Calculated properties

[revPBE] BC8 germanium (remark: doubtful: it includes the strain energy of another functional's geometry): ΔE vs. the cubic diamond phase = 148.5 meV atom⁻¹
[GGA-PBE] carbon (P4_32_12, no. 96): ΔE vs. the cubic diamond phase = 887.6 meV atom⁻¹